First-principles data

P on Si's site near the interface of HfO2/SiO2 on Si0.75Ge0.25(001) strained to Si, 3.1 Å from interface 1 into the Si0.75Ge0.25, whose upper (001) face abuts SiO2 / HISS (remark: one site in one model; shallow levels aren't counted) / stable charge across the gap of Si0.75Ge0.25 1 e
O vacancy near the SiO2/Si0.75Ge0.25(001) interface, with Si0.75Ge0.25 strained to Si, 1.8 Å from interface 1 on the amorphous SiO2 side / TASK (remark: one site in one model; shallow levels aren't counted) / stable charge across the gap of Si0.75Ge0.25 0.00 e